Calculated properties

## FrK2F3 [P-3m1], -1.2% uniaxial strain along [0001]
PBEsol+SOC results
calculated band gap: 5.0 eV

## tetragonal Sb4AlNAs4 [I-4], fixed Sb4GaNAs4 cell
DFT-r2SCAN results
remark: without LO-TO splitting
highest zone-center phonon frequency: 391 cm-1

## orthorhombic ordered Mg0.5Hg0.5Te0.75Se0.25 [Fmm2]
DFT-PBEsol results
formation energy: -0.5 eV/atom

## triclinic LiMg3Sc4Pt4 [P-1]
DFT-r2SCAN results
density: 7.889 g/cm³
mean distance to the nearest neighbour: 2.730 Å
lattice constant a: 5.100 Å
lattice constant b: 6.977 Å
lattice constant c: 6.983 Å
mean distance from Mg to its 12 nearest neighbours: 2.947 Å